Simulation summary

At the DFT (r2SCAN) level, an In atom (neighbours O at 2.03, 2.04, 2.11 and 2.12 Å; nearest metal Ga at 3.39 Å; 3.14 Å from the defect) at interstitial H (charge 0; as H on metal; nearest metals Zn at 1.8 Å, Zn at 1.8 Å, In at 2.7 Å, Ga at 2.9 Å and In at 3.1 Å) in low-density a-InGaZnO₄ model with ρ = 4.75 g·cm⁻³ (remark: a learned potential made the glass; the structure isn't a minimum in HSE06; this method's Ga and In couplings were 30 to 70% too small in two measured radicals; the isotropic part lacks core polarization; this form is never the stable one in HSE06) shows an isotropic ¹¹⁵In hyperfine coupling of -44.8 MHz, a principal ¹¹⁵In hyperfine value (smallest in size) of -44.3 MHz, a principal ¹¹⁵In hyperfine value (middle in size) of -44.6 MHz and a principal ¹¹⁵In hyperfine value (largest in size) of -45.4 MHz.